r2SCAN predicts that the (11-20) surface of SiB3CP3 (space group P3m1) has an ionization potential (IP) of 5.20 eV.
r2SCAN predicts that A15 Nb3Ga has a ρ of 8.41 g cm⁻³, an E_hull (compound itself excluded from the hull) of 45 meV/atom, a cohesive energy of the solid of 5.77 eV per atom and a Fermi-level density of states of 1.55 per eV per atom.
r2SCAN predicts that Au1 La2 Pd1 (space group P21/m, #11) has an atomic volume of 26.7 Å3/atom.
PySCF (B3LYP, small basis) predicts that B(iPr)(SMe)2, 250 °C has an energy change for the reaction on oxide of -0.52 eV and a log10 selectivity towards oxide of 0.91.
band alignment in G0W0 (on r²SCAN's bands) predicts that a layered LiRhO2(10-14) slab has an IP (G0W0) of 5.29 eV and a G0W0 electron affinity of 2.13 eV.
r2SCAN predicts that a H interstitial (H_{i}) in Al3 Cu1 Nd1 (space group I4mm, #107) (remark: 4f moments left out) has a H binding energy (one added atom) of -0.26 eV, a volume occupied by a single inserted H atom of 2.1 Å3 and a change in total cell magnetisation on addition of one hydrogen atom of 0.00 Bohr magnetons.
r²SCAN+rVV10 gives In2 Lu4 Se7 (space group Amm2, #38) an atomic volume of 27.9 Å3/atom.
HSE06 gives Pt7AuO16 (space group C2/m) an atomic volume of 10.7 Å3/atom.
r2SCAN predicts that Au4 Rb1 Sn5 (space group P63/mmc, #194) has an atomic volume of 26.8 Å3/atom.
VASP (PBEsol with hybrid band edges) predicts that ZnTe doped to 10^17.27 cm⁻³ with lithium and grown at 770 °C with the anion chemical potential a fraction 1 of the way from the anion-poor to the anion-rich limit has a log₁₀ of the valence-band hole concentration in cm⁻³ of 17.36, a log₁₀(compensating charge density/cm⁻³) of 15.47, a log10 of the solubility limit in cm⁻³ of 20.61 and a chemical potential excess over saturation of -0.714 eV.
VASP (RPBE) gives the Cu(111) surface at a temperature of 250 °C and a pressure of 100 Pa a lowest swap energy with the first subsurface layer of 0.00 eV, an O + H barrier height of 1.05 eV and a log10 t_clean (t_clean in seconds) of -0.37.
r2SCAN predicts that an Al1 Os1(211) slab (space group Pm-3m, #221) has a work function φ of 4.99 eV.